Calculated properties

When ScHfOs$_2$ in #225 is calculated with r2SCAN (remark: with most of the surface rearranged), the elongation of the equilibrium shape is 1, the flatness of the equilibrium shape is 1, the mean surface energy of the equilibrium shape is 2.61 J/m², the formation energy of a 5 nm particle is -0.273 eV per atom and the sphericity of the equilibrium shape is 0.97.